Simulation summary

| Compound | Symmetry | Method | Volume [Å³ per atom] |
|---|---|---|---|
| Sc2Rh4Pd2B | I4/mmm | r²SCAN | 14.3 |
| monoclinic C₁₃H₈Br₃CuN₂O | Pc | r²SCAN+rVV10 | 12.0 |
| orthorhombic ZnCaBaSb₂ | Cmc2₁ | r²SCAN+rVV10 | 31.1 |
| trigonal Cs₃IBr₂ | P3̄m1 | r²SCAN+rVV10 | 50.0 |
| monoclinic CuRa₂Br₆ | P2₁/c | r²SCAN+U+rVV10 | 33.1 |
| orthorhombic PaCaNaO₄ | Imma | r²SCAN | 16.6 |
| TlCrBr2F | P4/mmm | r²SCAN+U+rVV10 | 23.5 |
| orthorhombic Cu₂Ni₄Sr₃P₆ | Immm | r²SCAN | 16.6 |